crystal; symmetry; system; theory; remark; result
monoclinic ordered Hf₀.₂₅Zr₀.₂₅Ti₀.₅NiGe; Pm; +3.38% shear strain between [010] and [001]; PET-MAD-S 1.6 (machine-learned potential); -; "energy relative to the unstrained cell 5.051 meV/atom; shear stress 2.945 GPa"
tetragonal ordered Ba₀.₅Sr₀.₅CuSF; P4mm; +1.2% shear strain between [110] and [001]; BEEF-vdW; -; "energy relative to the unstrained cell 0.260 meV/atom; shear stress 0.373 GPa"
LiHSe; Cc; -0.8% uniaxial strain along [001]; PET-OMat-S (machine-learned potential); -; "energy relative to the unstrained cell 0.052 meV/atom; uniaxial stress, positive in tension -0.188 GPa"
orthorhombic Na₂PbI₄; Cmmm; -2.4% biaxial strain in the (001) plane; DFT-PBEsol; -; "energy relative to the unstrained cell 3.049 meV/atom; mean in-plane stress, positive in tension -0.566 GPa"
tetragonal Al₂CS; P-4m2; +4.5% shear strain between [001] and [110]; PET-OMat-S (machine-learned potential); -; "energy relative to the unstrained cell 7.643 meV/atom; shear stress 3.534 GPa"
Li2O; Fm-3m; +2.4% biaxial strain in the (110) plane, other dimensions held; AM05; -; "energy relative to the unstrained cell 5.325 meV/atom; mean in-plane stress, positive in tension 4.362 GPa"
ZnTe; P6422; -1.6% uniaxial strain along [1-100]; PET-MAD-S 1.6 (machine-learned potential); -; "energy relative to the unstrained cell 1.663 meV/atom; uniaxial stress, positive in tension -1.240 GPa"
rhombohedral MgInAlO₄; R3m; +3% uniaxial strain along [0001], other dimensions held; PET-MAD-S 1.6+D3(BJ) (machine-learned potential); -; "energy relative to the unstrained cell 8.544 meV/atom; uniaxial stress, positive in tension 8.014 GPa"
monoclinic AsTe₂; C2/m; +4.5% shear strain between [001] and [010]; DFT-PBEsol; -; "energy relative to the unstrained cell 1.811 meV/atom; shear stress 0.614 GPa"
Lu2PbI2; R-3m; -0.75% biaxial strain in the (0001) plane; BEEF-vdW; -; "energy relative to the unstrained cell 0.977 meV/atom; mean in-plane stress, positive in tension -0.449 GPa"
InAlN2; R-3m; +0.8% biaxial strain in the (11-20) plane; DFT (r2SCAN); -; "energy relative to the unstrained cell 1.868 meV/atom; mean in-plane stress, positive in tension 3.845 GPa"
β-Ga2O3; C2/m; +3% biaxial strain in the (010) plane; GFN1-xTB (tight binding); -; "energy relative to the unstrained cell 14.34 meV/atom; mean in-plane stress, positive in tension 6.457 GPa"
B2 RuAl; -; -4.5% uniaxial strain along [111], other dimensions held; CHGNet 0.3.0 (machine-learned potential); -; "energy relative to the unstrained cell 25.54 meV/atom; uniaxial stress, positive in tension -15.10 GPa"
tetragonal ordered Cd₀.₂₅Hg₀.₅Zn₀.₂₅Te; P-4m2; -1% biaxial strain in the (110) plane; GAM; -; "energy relative to the unstrained cell 0.986 meV/atom; mean in-plane stress, positive in tension -0.357 GPa"
Mg2LaHgP3; P63/mmc; -1.2% uniaxial strain along [11-20]; DFT (LDA); -; "energy relative to the unstrained cell 0.724 meV/atom; uniaxial stress, positive in tension -1.066 GPa"
α-GeTe; R3m; +1.8% shear strain between [11-20] and [1-100]; AM05; -; "energy relative to the unstrained cell 1.112 meV/atom; shear stress 0.753 GPa"
orthorhombic TaW₃Mo₄; Pmmm; -1.5% biaxial strain in the (100) plane; DFT (r2SCAN); doubtful; energy relative to the unstrained cell 13.28 meV/atom
tetragonal LaNiO₂; P4/mmm; -2% biaxial strain in the (100) plane; DFT (r2SCAN); doubtful; "energy relative to the unstrained cell 10.42 meV/atom; mean in-plane stress, positive in tension -6.667 GPa"
rhombohedral NaAgF₆; R-3; +1% uniaxial strain along [1-100]; SevenNet-l3i5 (machine-learned potential); -; "energy relative to the unstrained cell 0.022 meV/atom; uniaxial stress, positive in tension 0.066 GPa"
trigonal ordered Mg₀.₂₅Hg₀.₅Zn₀.₂₅Te; P3m1; +2.25% shear strain between [11-20] and [0001]; PET-OMat-S (machine-learned potential); -; "energy relative to the unstrained cell 0.663 meV/atom; shear stress 0.273 GPa"
3C-AlN; -; +1% biaxial strain in the (001) plane; DFT (r2SCAN); -; "energy relative to the unstrained cell 1.793 meV/atom; mean in-plane stress, positive in tension 2.875 GPa"
tetragonal ordered In₀.₅Al₀.₅P; P-4m2; +1.5% biaxial strain in the (110) plane, other dimensions held; DFT (r2SCAN); -; "energy relative to the unstrained cell 5.472 meV/atom; mean in-plane stress, positive in tension 2.493 GPa"
orthorhombic ordered Ga₀.₂₅Al₀.₇₅P₀.₂₅As₀.₇₅; Amm2; -1.5% biaxial strain in the (001) plane; DFT-PBEsol; -; "energy relative to the unstrained cell 3.737 meV/atom; mean in-plane stress, positive in tension -1.794 GPa"
trigonal LaCu₂InO₄; P-3m1; +3% biaxial strain in the (0001) plane, other dimensions held; DFT (r2SCAN); -; "energy relative to the unstrained cell 18.98 meV/atom; mean in-plane stress, positive in tension 5.928 GPa"